Simulation summary

formula & space group & functional & bulk modulus K [GPa] \\
\hline
orthorhombic Ag2 Ca6 Mg1 & Immm & r2SCAN & 26 \\